amorphous In40Ga36Zn24 oxide
functional: r²SCAN+rVV10
remark: a learned potential made the glass
mass density ρ_m: 6.025 g/cm³
Young's modulus E: 106 GPa
mean cationic coordination number ⟨CN⟩: 4.92
mean bond length: 2.035 Å
ΔE_f: -1.81 eV/atom

amorphous Ta0.8Pb0.2O2.2
functional: r²SCAN+rVV10
remark: a learned potential made the glass
mass density ρ_m: 7.761 g/cm³
Young's modulus E: 70.4 GPa
mean cationic coordination number ⟨CN⟩: 5.70
mean bond length: 2.090 Å
ΔE_f: -2.82 eV/atom

Fe0.74Ga0.05P0.21 glass
functional: r2SCAN meta-GGA
remark: a learned potential made the glass
mass density ρ_m: 7.124 g/cm³
average coordination number: 12.1
mean bond length: 2.571 Å
ΔE_f: -0.127 eV/atom

amorphous Hf55Al45 oxynitride with 34% N
functional: r²SCAN+rVV10
remark: a learned potential made the glass
mass density ρ_m: 7.342 g/cm³
Young's modulus E: 170 GPa
mean cationic coordination number ⟨CN⟩: 5.25
mean bond length: 2.019 Å
ΔE_f: -2.79 eV/atom

amorphous Si0.79B0.11Li0.1O1.8
functional: r²SCAN+rVV10
remark: a learned potential made the glass
mass density ρ_m: 2.184 g/cm³
Young's modulus E: 61.8 GPa
mean cationic coordination number ⟨CN⟩: 3.86
mean bond length: 1.637 Å
ΔE_f: -2.88 eV/atom

amorphous Ge0.39Se0.61
functional: r²SCAN with HSE06's shift
remark: a learned potential made the glass
index of refraction at 1550 nm: 2.841

amorphous Ti0.76Nb0.15Ta0.09O2.12
functional: r²SCAN+rVV10
remark: a learned potential made the glass
mass density ρ_m: 4.585 g/cm³
Young's modulus E: 133 GPa
mean cationic coordination number ⟨CN⟩: 5.77
mean bond length: 1.956 Å
ΔE_f: -3.19 eV/atom

amorphous Si72Al17Sc11 oxide
functional: r2SCAN meta-GGA
remark: a learned potential made the glass
formation energy E_f: -3.004 eV/atom

amorphous Ga0.12Ge0.46As0.11Se0.31
functional: r²SCAN with HSE06's shift
remark: a learned potential made the glass; this method failed a lab check: Tauc gap, between like materials
calculated Tauc gap: 0.683 eV

amorphous Al0.49Si0.2Lu0.19Hf0.12O1.66
functional: r2SCAN meta-GGA
remark: a learned potential made the glass
static relative permittivity ε_r: 9.91

amorphous As30Ge6Se47Te17
functional: r2SCAN meta-GGA
remark: a learned potential made the glass
static relative permittivity ε_r: 14.6

amorphous La58Al8Te34 oxide
functional: r2SCAN meta-GGA
remark: a learned potential made the glass
static relative permittivity ε_r: 18.9

amorphous In59Sn26Si8Ga7 oxide
functional: r2SCAN meta-GGA
remark: a learned potential made the glass
static relative permittivity ε_r: 14.2

amorphous lanthanum aluminum silicon oxynitride (Al/(La+Al+Si) = 0.09, Si/(La+Al+Si) = 0.06, N/(N+O) = 0.18)
functional: r²SCAN with HSE06's shift
remark: a learned potential made the glass
calculated Tauc gap: 3.34 eV
index of refraction at 633 nm: 2.170

amorphous Al0.55Ta0.31Si0.14O1.88
functional: r2SCAN meta-GGA
remark: a learned potential made the glass
formation energy E_f: -3.024 eV/atom

amorphous Si0.47Al0.29Li0.17Ba0.07O1.53
functional: r2SCAN meta-GGA
remark: a learned potential made the glass
static relative permittivity ε_r: 6.89

amorphous La66Al34 oxide
functional: r²SCAN+rVV10
remark: a learned potential made the glass
mass density ρ_m: 5.419 g/cm³
Young's modulus E: 85.7 GPa
mean cationic coordination number ⟨CN⟩: 5.83
mean bond length: 2.315 Å
ΔE_f: -3.56 eV/atom

amorphous Ge0.31As0.26P0.12Se0.31
functional: r²SCAN+rVV10
remark: a learned potential made the glass
mass density ρ_m: 4.524 g/cm³
Young's modulus E: 33.6 GPa
average coordination number: 3.02
mean bond length: 2.428 Å
ΔE_f: -0.0159 eV/atom

amorphous aluminum boron oxynitride (B/(Al+B) = 0.33, N/(N+O) = 0.24)
functional: r²SCAN+rVV10
remark: a learned potential made the glass
mass density ρ_m: 2.747 g/cm³
Young's modulus E: 128 GPa
mean cationic coordination number ⟨CN⟩: 3.93
mean bond length: 1.720 Å
ΔE_f: -2.50 eV/atom

amorphous Al80Si15B5 oxynitride with 8% N
functional: r2SCAN meta-GGA
remark: a learned potential made the glass
static relative permittivity ε_r: 9.07

amorphous Sn0.7Ge0.3O2
functional: r²SCAN with HSE06's shift
remark: a learned potential made the glass
calculated Tauc gap: 2.60 eV
index of refraction at 633 nm: 1.982

amorphous Hf0.58Y0.36Al0.06O1.79
functional: r2SCAN meta-GGA
remark: a learned potential made the glass
static relative permittivity ε_r: 18.8

amorphous B0.45Si0.32P0.23O1.89
functional: r²SCAN+rVV10
remark: a learned potential made the glass
mass density ρ_m: 2.194 g/cm³
Young's modulus E: 43.8 GPa
mean cationic coordination number ⟨CN⟩: 3.65
mean bond length: 1.504 Å
ΔE_f: -2.60 eV/atom

amorphous In0.86Zn0.14Ox
functional: r²SCAN with HSE06's shift
remark: a learned potential made the glass
index of refraction at 633 nm: 2.182